Computed values

- Fe2PdO5 (C2/c): r2SCAN+U energy separation to the next valence band of the same spin 0.00 eV
- LuWO4 (I41/a): r2SCAN+U energy separation to the next valence band of the same spin 0.57 eV
- AcMoO3 (Imma): r2SCAN+U energy separation to the next valence band of the same spin 0.00 eV
- Cs4U(SCN)8 (P4/n): r2SCAN+rVV10 energy separation to the next valence band of the same spin 0.00 eV, energy spacing ΔE between the α- and β-spin valence-band tops 1.07 eV
- CsTlWCl6 (P312): r2SCAN+U+rVV10 energy separation to the next valence band of the same spin 0.34 eV
- LaCrGeO5 (Pbam): r2SCAN+U energy separation to the next valence band of the same spin 0.00 eV
- LiCmTe2 (R-3m): r2SCAN+rVV10 energy separation to the next valence band of the same spin 0.00 eV
- VPO4 (Pnma): r2SCAN+U energy separation to the next valence band of the same spin 0.00 eV